Sc2GeSe4 (Fd-3m) was studied in HSE06, where its calculated energy gap equals 1.25 eV.
Ru19Sc5P12 (P-62m, #189) was studied in r2SCAN, where its enthalpy of formation equals -0.88 eV per atom.
Within an independent-particle absorption spectrum (r2SCAN+rVV10, shifted to HSE06's gap), Zn2HgTe3 (Cc, #9) (gap: HSE06, wavelength: 589, thickness: 500) is found to have a calculated offset of the absorption edge above E_g of 0.05 eV, an index of refraction at 589 nm of 3.36 and a Δn at 589 nm of 0.068.
Within r2SCAN+rVV10, C2H2N6 (P21/c, #14) is found to have a ρ of 1.62 g/cm3, an E_compound − E_competing phases of 387 meV per atom and an E_coh per atom of 4.63 eV per atom.
The (10-14) surface of Ni15O16 (R-3m) was studied in r2SCAN, where its adsorption energy of H2O calculated with the r²SCAN functional equals -0.74 eV, its adsorption energy of NH3 calculated with the r²SCAN functional equals -0.96 eV and its H2O adsorption energy minus NH3 adsorption energy with the r2SCAN meta-GGA functional equals 0.224 eV.
Within r2SCAN, Cu2Ba3O5 (Immm, #71) is found to have an elongation of the Wulff shape of 1.14, a Wulff shape flatness of 1.445, an area fraction of the dominant facet family in the Wulff shape of 41 %, an area-weighted mean surface energy from the Wulff construction of 0.61 J m-2, a formation energy ΔE_f for a 5 nm crystallite of -1.946 eV per atom and a degree of sphericity of the equilibrium crystal habit of 0.86.
The (112) face of Ge2SiSe6 (I-42d, #122) was studied in r2SCAN+rVV10 (remark: may be polar), where its surface energy γ equals 0.62 J m-2.
Within r2SCAN, Ti7Re(CO3)16 (P-1) is found to have a mean atomic volume of 11.6 Å³ per atom.
Within the study of a defect (r2SCAN, against HSE06's band edges, with one trapped carrier's self-interaction removed), Na on the Mg site in pyrite-type magnesium peroxide is found to have a ΔE_f of the defect at midgap under optimal growth conditions for its formation of -0.68 eV.
strontium orthogermanate (Pna21, #33) was studied in HSE06, where its calculated energy gap equals 5.44 eV.
Tl on the Mg site in MgCa2O3 (P-3m1, #164) was studied in the study of a defect (r2SCAN, against HSE06's band edges), where its ΔE_f of the defect at midgap under optimal growth conditions for its formation equals 0.76 eV and its E_form (lowest-energy defect site, midgap E_F, growth conditions favouring the defect) equals 0.76 eV.
Tl2SiS3 (P-1, #2) was studied in G0W0 with spin-orbit coupling, where its calculated energy gap equals 3.00 eV. As measured, it has a band gap of 2.6 eV.